ZrIrCu (Cmcm), at 15 GPa; SevenNet-0 (machine-learned potential) (remark: without LO-TO splitting); highest optical phonon frequency at Γ: 244 1/cm
Nb-Sc-Zn compound Nb3Sc2Zn (P4/mmm); DFT-LDA; formation enthalpy: 0.1 eV/atom
Ca2SnO4 (Pbam), at 12 GPa; DFT (PBEsol) (remark: without LO-TO splitting); highest optical phonon frequency at Γ: 643 1/cm
ZrIr2Ga (I4/mmm); HSE06 hybrid DFT; DOS near E_F (about ±0.4 eV): 0.189 states/eV per atom; ω_max(Γ) of the simulation cell: 279.2 1/cm